Computed values

1. gaseous IrF3(NH2)⁻, triplet, anion of: amidotrifluoroiridium: ωB97X-D3(BJ) largest F–Ir–N bond angle 180 deg